Calculated properties

RPBE//rev-vdW-DF2 run on the reaction Al(C2H5)2(acac)* → Al(C2H5)(acac)* + C2H5* on Al-terminated RuAl(100), acac: acetylacetonate finished: activation energy from the adsorbed reactant = 0.62 eV, transition-state energy relative to the gas-phase reactant = -0.14 eV
rev-vdW-DF2 run on CCHCHC(O)CHC* → CCHC(O)CHCC* + H* on Mo(110) (remark: not checked against measurements) finished: reaction energy at infinite separation of the adsorbed species = -0.08 eV
r²SCAN run on Ni5Al3 (Cmmm), Al on Ni's site, site of multiplicity 4 and symmetry 2mm, with the a axis shorter than b finished: relaxation volume in a 128-site supercell = 6.1 Å3
ωB97M-V//r²SCAN+rVV10 run on OH-terminated amorphous SiO2 (4.1 OH nm⁻²), reaction O-H* + Hf(NMe2)4 → O-Hf(NMe2)3* + HNMe2 (Hf(NMe2)4 = tetrakis(dimethylamido)hafnium) at a full inhibitor layer of butyltrihydroxysilane (bound by Si(nBu)(OH)3 + H* → SiC4H11O2* + H2O; 2.8 per nm²), simulation cell cross-section 1.45 nm² (remark: not checked against measurements; one patch of a glass that a learned potential made; the separated products may be too high; the slab has a lower form) finished: overall reaction energy, separated reactants to separated products = -1.06 eV